When weberite-type Gd3NbO7 (C2221) ([010]–[100] shear strain: +3%) is calculated with SevenNet-0+D3(BJ) (machine-learned potential), the energy relative to the unstrained cell is 2.298 meV/atom and the shear stress is 1.772 GPa.
When zinc blende GaN (F-43m) (+1.6% [110] uniaxial strain) is calculated with PET-OMat-S+D3(BJ) (machine-learned potential), the energy relative to the unstrained cell is 2.622 meV/atom and the uniaxial stress, positive in tension is 4.483 GPa.
We ran DFT (PBEsol) on Zn2In2As2SeS (Pm) ([100]–[010] shear strain: +3.38%) and found that its energy relative to the unstrained cell is 1.354 meV/atom and its shear stress is 0.537 GPa.
We ran DFT (r2SCAN) on NbCoCu4 (F-43m) (-3% (001) biaxial strain) and found that its energy relative to the unstrained cell is 25.41 meV/atom and its mean in-plane stress, positive in tension is -11.63 GPa.
We ran PET-OMat-S (machine-learned potential) on Ag3Sn (P63/mmc) (-0.8% (10-10) biaxial strain) and found that its energy relative to the unstrained cell is 0.655 meV/atom and its mean in-plane stress, positive in tension is -0.670 GPa.
We ran DFT (PBEsol) on GeSi2O6 (C222) (-1.6% (001) biaxial strain) and found that its energy relative to the unstrained cell is 2.757 meV/atom and its mean in-plane stress, positive in tension is -1.735 GPa.
When Ag2HgSnSTe3 (Cm) (+1.6% (010) biaxial strain) is calculated with DFT (PBEsol), the energy relative to the unstrained cell is 3.180 meV/atom and the mean in-plane stress, positive in tension is 1.058 GPa.
We ran SevenNet-l3i5 (machine-learned potential) on Pd3Ni3GeSi5 (P4mm) (-3.6% [110] uniaxial strain) (remark: doubtful: it relaxed to a cell whose proportions differ from the given one's by over 8%) and found that its energy relative to the unstrained cell is 10.13 meV/atom and its uniaxial stress, positive in tension is -7.064 GPa.